Simulation summary

Al$_2$PBi (space group P3m1) was studied in DFT (PBEsol), where its stiffness matrix element C44 equals 24.53 GPa.
AlB2-type hafnium diboride (space group P6/mmm) was studied in SevenNet-l3i5 (machine-learned potential), where its stiffness matrix element C44 equals 150.6 GPa, its ν$_H$ equals 0.245, its longitudinal sound velocity v$_l$ (polycrystalline) equals 6.473 km s⁻¹, its polycrystalline shear wave velocity equals 3.763 km s⁻¹ and its elastic Debye temperature θ$_D$ equals 577.6 K. In experiments on it, the Poisson's ratio is 0.12 (AlB2 type) and the Debye temperature is 550 K.
Within MACE-MPA-0 (machine-learned potential), CdCo$_2$O$_3$ (space group I-4m2) (remark: not the ground state) is found to have a stiffness matrix element C44 of 24.50 GPa.
Within MACE-MPA-0 (machine-learned potential), scandium orthoarsenate (ScAsO$_4$) (space group I-4) is found to have a stiffness matrix element C44 of 7.88 GPa, a ν$_H$ of 0.292, a longitudinal sound velocity v$_l$ (polycrystalline) of 3.930 km s⁻¹, a polycrystalline shear wave velocity of 2.131 km s⁻¹ and an elastic Debye temperature θ$_D$ of 253.7 K.
AuAg$_2$Cd (space group P3m1) was studied in PET-OMat-S (machine-learned potential), where its stiffness matrix element C44 equals 25.85 GPa, its ν$_H$ equals 0.385, its longitudinal sound velocity v$_l$ (polycrystalline) equals 3.141 km s⁻¹, its polycrystalline shear wave velocity equals 1.357 km s⁻¹ and its elastic Debye temperature θ$_D$ equals 172.0 K.
Within SevenNet-l3i5 (machine-learned potential), FeCo$_2$Ni (space group I4/mmm) is found to have a stiffness matrix element C44 of 151.3 GPa and a ν$_H$ of 0.299.
ordered HgSe$_{0.8}$Te$_{0.2}$ (space group I-4m2) was studied in Stillinger-Weber (force field), where its stiffness matrix element C44 equals 21.39 GPa, its ν$_H$ equals 0.342, its longitudinal sound velocity v$_l$ (polycrystalline) equals 2.955 km s⁻¹, its polycrystalline shear wave velocity equals 1.447 km s⁻¹ and its elastic Debye temperature θ$_D$ equals 157.1 K.
HgZn$_5$S$_6$ (space group P3m1) was studied in Stillinger-Weber (force field), where its stiffness matrix element C44 equals 20.89 GPa.
In$_7$P$_2$As$_5$ (space group R3m) was studied in PET-OMat-S (machine-learned potential), where its stiffness matrix element C44 equals 23.74 GPa, its ν$_H$ equals 0.272, its calculated Vickers hardness (empirical relation) equals 4.122 GPa, its longitudinal sound velocity v$_l$ (polycrystalline) equals 4.122 km s⁻¹, its polycrystalline shear wave velocity equals 2.308 km s⁻¹ and its elastic Debye temperature θ$_D$ equals 249.8 K.
Li$_2$PtH$_4$ (space group I4/mmm) was studied in MACE-MPA-0 (machine-learned potential), where its stiffness matrix element C44 equals 11.05 GPa, its ν$_H$ equals 0.292, its longitudinal sound velocity v$_l$ (polycrystalline) equals 3.582 km s⁻¹, its polycrystalline shear wave velocity equals 1.941 km s⁻¹ and its elastic Debye temperature θ$_D$ equals 299.7 K.
Within DFT (PBE), Hf$_2$Si$_2$PCl (space group P4mm) is found to have a stiffness matrix element C44 of 80.37 GPa.
Within PET-OMat-S (machine-learned potential), AlVSe$_4$ (space group I-4) is found to have a stiffness matrix element C44 of 10.71 GPa.
Within DFT (LDA), dicobalt phosphide (Co$_2$P) (space group Fm-3m) is found to have a stiffness matrix element C44 of 100.6 GPa, a ν$_H$ of 0.298, a longitudinal sound velocity v$_l$ (polycrystalline) of 7.530 km s⁻¹, a polycrystalline shear wave velocity of 4.039 km s⁻¹ and an elastic Debye temperature θ$_D$ of 606.5 K.
ordered Si$_{0.5}$Sn$_{0.5}$ (space group F-43m) was studied in DFT (PBEsol), where its stiffness matrix element C44 equals 47.93 GPa, its ν$_H$ equals 0.243, its calculated Vickers hardness (empirical relation) equals 5.791 GPa, its longitudinal sound velocity v$_l$ (polycrystalline) equals 4.994 km s⁻¹, its polycrystalline shear wave velocity equals 2.911 km s⁻¹ and its elastic Debye temperature θ$_D$ equals 320.7 K.
TiMoN$_2$ (space group P-3m1) was studied in PET-OMAD-S (machine-learned potential), where its stiffness matrix element C44 equals 209.6 GPa, its ν$_H$ equals 0.244, its longitudinal sound velocity v$_l$ (polycrystalline) equals 8.652 km s⁻¹, its polycrystalline shear wave velocity equals 5.035 km s⁻¹ and its elastic Debye temperature θ$_D$ equals 782.1 K.
ZrCr$_2$N$_3$ (space group P-3m1) was studied in PET-OMat-S (machine-learned potential), where its stiffness matrix element C44 equals 127.6 GPa, its ν$_H$ equals 0.214, its longitudinal sound velocity v$_l$ (polycrystalline) equals 7.316 km s⁻¹, its polycrystalline shear wave velocity equals 4.413 km s⁻¹ and its elastic Debye temperature θ$_D$ equals 675.6 K.
FeCu (space group P4/mmm) was studied in EAM (force field) (remark: doubtful: it relaxed to a cell whose proportions differ from the given one's by over 8%), where its stiffness matrix element C44 equals 73.74 GPa, its ν$_H$ equals 0.374, its longitudinal sound velocity v$_l$ (polycrystalline) equals 4.510 km s⁻¹, its polycrystalline shear wave velocity equals 2.025 km s⁻¹ and its elastic Debye temperature θ$_D$ equals 298.2 K.
3C-metallic silver was studied in DFT (LDA), where its stiffness matrix element C44 equals 60.39 GPa. In experiments on it, the C44 is 46.1 GPa (fcc, 298 K).
Within PET-MAD-S 1.6 (machine-learned potential), Hg2SSe (space group R-3m) is found to have a stiffness matrix element C44 of 13.43 GPa, a ν$_H$ of 0.392, a longitudinal sound velocity v$_l$ (polycrystalline) of 3.011 km s⁻¹, a polycrystalline shear wave velocity of 1.272 km s⁻¹ and an elastic Debye temperature θ$_D$ of 151.5 K.
Zr$_2$Ti$_2$VN$_5$ (space group R-3m) was studied in SevenNet-0 (machine-learned potential), where its stiffness matrix element C44 equals 121.0 GPa, its ν$_H$ equals 0.314, its longitudinal sound velocity v$_l$ (polycrystalline) equals 7.506 km s⁻¹, its polycrystalline shear wave velocity equals 3.910 km s⁻¹ and its elastic Debye temperature θ$_D$ equals 592.4 K.
Co$_2$Rh (space group P-3m1) was studied in PET-OMat-S (machine-learned potential), where its stiffness matrix element C44 equals 88.51 GPa, its ν$_H$ equals 0.265, its longitudinal sound velocity v$_l$ (polycrystalline) equals 5.732 km s⁻¹, its polycrystalline shear wave velocity equals 3.239 km s⁻¹ and its elastic Debye temperature θ$_D$ equals 465.9 K.
Ba$_3$Bi$_2$O$_6$ (space group I4/mmm) was studied in MACE-MPA-0 (machine-learned potential), where its stiffness matrix element C44 equals 24.39 GPa, its ν$_H$ equals 0.281, its longitudinal sound velocity v$_l$ (polycrystalline) equals 4.024 km s⁻¹, its polycrystalline shear wave velocity equals 2.219 km s⁻¹ and its elastic Debye temperature θ$_D$ equals 271.4 K.
Within MACE-MPA-0 (machine-learned potential), Nb2Si3C5 (space group R3m) is found to have a stiffness matrix element C44 of 10.05 GPa and a ν$_H$ of 0.405.
Fe$_4$Co$_3$Ni (space group I4/mmm) was studied in PET-OMat-S (machine-learned potential), where its stiffness matrix element C44 equals 116.6 GPa, its ν$_H$ equals 0.380, its longitudinal sound velocity v$_l$ (polycrystalline) equals 5.220 km s⁻¹, its polycrystalline shear wave velocity equals 2.300 km s⁻¹ and its elastic Debye temperature θ$_D$ equals 342.8 K.
RbI (space group Pm-3m) (on the lattice of CsI) was studied in MS2, where its stiffness matrix element C44 equals 1.45 GPa.
Within MACE-MPA-0 (machine-learned potential), SrPbSn$_2$O$_6$ (space group P4/mmm) is found to have a stiffness matrix element C44 of 76.48 GPa, a ν$_H$ of 0.256, a longitudinal sound velocity v$_l$ (polycrystalline) of 5.766 km s⁻¹, a polycrystalline shear wave velocity of 3.300 km s⁻¹ and an elastic Debye temperature θ$_D$ of 454.1 K.
Within PET-OMat-S (machine-learned potential), Li$_2$ZnTiO$_4$ (space group P-6m2) is found to have a stiffness matrix element C44 of 66.20 GPa.
FePtNi2 (space group P3m1) was studied in MACE-MPA-0 (machine-learned potential), where its stiffness matrix element C44 equals 59.54 GPa, its ν$_H$ equals 0.335, its longitudinal sound velocity v$_l$ (polycrystalline) equals 4.935 km s⁻¹, its polycrystalline shear wave velocity equals 2.461 km s⁻¹ and its elastic Debye temperature θ$_D$ equals 351.5 K.
NbMo$_3$C$_2$N$_2$ (space group P3m1) was studied in MACE-MPA-0 (machine-learned potential), where its stiffness matrix element C44 equals 126.7 GPa, its ν$_H$ equals 0.324, its longitudinal sound velocity v$_l$ (polycrystalline) equals 8.231 km s⁻¹, its polycrystalline shear wave velocity equals 4.200 km s⁻¹ and its elastic Debye temperature θ$_D$ equals 639.8 K.
ilmenite-type MnNiO$_3$ (space group R-3) was studied in SevenNet-0 (machine-learned potential), where its stiffness matrix element C44 equals 62.98 GPa, its ν$_H$ equals 0.316, its longitudinal sound velocity v$_l$ (polycrystalline) equals 6.500 km s⁻¹, its polycrystalline shear wave velocity equals 3.371 km s⁻¹ and its elastic Debye temperature θ$_D$ equals 522.6 K.
Hf$_2$NP (space group R-3m) was studied in PET-OMat-S (machine-learned potential), where its stiffness matrix element C44 equals 140.3 GPa, its ν$_H$ equals 0.252, its longitudinal sound velocity v$_l$ (polycrystalline) equals 5.409 km s⁻¹, its polycrystalline shear wave velocity equals 3.116 km s⁻¹ and its elastic Debye temperature θ$_D$ equals 420.7 K.
Within PET-MAD-S 1.6 (machine-learned potential), K$_2$Pb$_2$PSb (space group P3m1) is found to have a stiffness matrix element C44 of 18.15 GPa, a ν$_H$ of 0.240, a longitudinal sound velocity v$_l$ (polycrystalline) of 2.946 km s⁻¹, a polycrystalline shear wave velocity of 1.724 km s⁻¹ and an elastic Debye temperature θ$_D$ of 174.8 K.